monoclinic Rb2C6O4Br2·2H2O (P21/c, #14) was studied in HSE06, where its computed bandgap energy equals 2.30 eV.